First-principles data

Within PBE+D3(BJ), ordered PtS<sub>0.5</sub>Se<sub>1.5</sub> (#10) is found to have a mean spacing of the layers of 9.598 Å.
Bi3SbSe3Te3 (Pm) was studied in PBE+D3(BJ), where its mean spacing of the layers equals 9.904 Å.
MoReS<sub>4</sub> (#8) was studied in PBE+D3(BJ), where its mean spacing of the layers equals 5.999 Å.
AlCuI<sub>4</sub> (#12) was studied in PBE+D3(BJ), where its mean spacing of the layers equals 6.639 Å.
Within PBE+D3(BJ), HfS<sub>2</sub>Se<sub>2</sub>Ta (#6) is found to have a mean spacing of the layers of 5.922 Å.
Within r2SCAN+D3(BJ), F<sub>4</sub>V (#14) is found to have a mean spacing of the layers of 4.591 Å.
Within PBE+D3(BJ), PbGeAs2 (Cm) is found to have a mean spacing of the layers of 6.353 Å.
BiSb3Se3Te3 (Cm) was studied in PBE+D3(BJ), where its mean spacing of the layers equals 9.709 Å.
Within PBE+D3(BJ), Bi4InSbTe9 (Cm) is found to have a mean spacing of the layers of 10.02 Å.
CdCl<sub>4</sub>Mn (#10) was studied in rev-vdW-DF2, where its mean spacing of the layers equals 5.810 Å.
As<sub>3</sub>F<sub>3</sub>Ni<sub>2</sub>P<sub>2</sub> (#8) was studied in rev-vdW-DF2, where its mean spacing of the layers equals 6.555 Å.
Within PBE+D3(BJ), Mo3ReS8 (Pm) is found to have a mean spacing of the layers of 5.995 Å.
SbSe<sub>4</sub>V (#10) was studied in PBE+D3(BJ), where its mean spacing of the layers equals 5.599 Å.
GeSeSnTe (#11) was studied in rev-vdW-DF2, where its mean spacing of the layers equals 5.719 Å.
Within PBE+D3(BJ), HfTiS2Se2 (Cm) is found to have a mean spacing of the layers of 5.842 Å.
Within rev-vdW-DF2, Ge<sub>6</sub>S<sub>3</sub>Se<sub>5</sub>Sn<sub>2</sub> (#6) is found to have a mean spacing of the layers of 11.18 Å.
MoSeTe<sub>3</sub>W (#6) was studied in rev-vdW-DF2, where its mean spacing of the layers equals 6.972 Å.
Hf2SSeTe2 (Cm, #8) was studied in PBE+D3(BJ), where its mean spacing of the layers equals 6.484 Å.
Cl<sub>2</sub>ScY (#10) was studied in PBE+D3(BJ), where its mean spacing of the layers equals 9.096 Å.
S<sub>6</sub>Ta<sub>2</sub>W (#8) was studied in PBE+D3(BJ), where its mean spacing of the layers equals 5.923 Å.
BiSbTe<sub>3</sub> (#11) was studied in PBE+D3(BJ), where its mean spacing of the layers equals 10.04 Å.
ZrSn2PtSe8 (P2/m) was studied in r2SCAN+D3(BJ), where its mean spacing of the layers equals 6.182 Å.
Mg2BrCl3 (C2/m) was studied in PBE+D3(BJ), where its mean spacing of the layers equals 6.044 Å.
Within rev-vdW-DF2, C<sub>5</sub>Si<sub>3</sub> (#8) is found to have a mean spacing of the layers of 5.903 Å.
Within PBE+D3(BJ), In<sub>2</sub>Sb<sub>2</sub>Se<sub>3</sub>Te<sub>3</sub> (#8) is found to have a mean spacing of the layers of 9.562 Å.
Within rev-vdW-DF2, Mo2SeTe3 (P21/m) is found to have a mean spacing of the layers of 7.005 Å.
Within r2SCAN+D3(BJ), InSb2S4Cl (C2/m) is found to have a mean spacing of the layers of 5.715 Å.
Within PBE+D3(BJ), BrC<sub>2</sub>IY<sub>2</sub> (#8) is found to have a mean spacing of the layers of 10.10 Å.
Within PBE+D3(BJ), HfSn2SSe5 (Cm) is found to have a mean spacing of the layers of 6.059 Å.
HfSe<sub>2</sub>Te<sub>2</sub>Ti (#10) was studied in PBE+D3(BJ), where its mean spacing of the layers equals 6.292 Å.
Ga<sub>3</sub>In<sub>3</sub>S<sub>2</sub>Se<sub>4</sub> (#8) was studied in PBE+D3(BJ), where its mean spacing of the layers equals 8.074 Å.
Within rVV10, Cr<sub>2</sub>Se<sub>2</sub>Te<sub>4</sub>V (#12) is found to have a mean spacing of the layers of 6.213 Å.